{"compound": "In₂Ga₃AsBi₄", "space_group": "Imm2, #44", "method": "r²SCAN", "cell volume per atom [Å^3/atom]": 32.5}
{"compound": "ZrRuI₆", "space_group": "P31m, #157", "method": "DD-r2SCANH", "calculated smallest direct gap [eV]": 2.746}